DFT results

When ordered Mg₀.₅Zn₀.₅Pd (P4/mmm) is calculated with PBEsol, the electronic DOS in a window of about ±0.4 eV centered on the Fermi energy is 0.228 states/eV per atom, the G_VRH is 56.59 GPa, the E_Hill is 148.8 GPa, the elastic stiffness constant C11 is 194.2 GPa, the elastic stiffness constant C12 is 103.5 GPa and the elastic stiffness constant C13 is 114.0 GPa.